Compound  Space group  Functional  Shear modulus G [GPa]  Tensile modulus [GPa]
monoclinic Ba4Nb2O9  Cm  r2SCAN  32  84